SiO2 (amorphous) with 2.1 × 10¹⁴ OSiMe3/cm² and 2.1 × 10¹⁴ OH/cm², etch step (*O)3Si(OSi(CH3)3) + HF(g) + NH3(g) → (*O)2SiF(OSi(CH3)3) + *OH + NH3(g) (HF breaking the Si-O back bond, with NH3 as the proton's relay), reaction site: Si, initial bonds to O: 1.59, 1.61, 1.65 and 1.65 Å, bond broken: 1.61 Å, cell area: 1.45 nm²
functional: rev-vdW-DF2//r2SCAN+rVV10
remark: not checked against measurements; a better way to the gas may need less; one patch of a glass that a learned potential made; one site of one small amorphous model
E_des of the gaseous product: 0.65 eV